Calculated properties

When the (001) face of BC8 C (6.7 Å thick hydrogen-passivated film) is calculated with LDA, the ionization energy is 3.8 eV.
We ran PBE on monoclinic Cd₂Sn₃O₈ (cadmium tin oxide) (space group C2/m, No. 12) and found that its bulk modulus B0 is 103 GPa.